{"formula": "zirconium aluminum nitride Zr4AlN2", "sg": "#63", "xc": "r2SCAN", "E_form [eV atom⁻¹]": -1.3}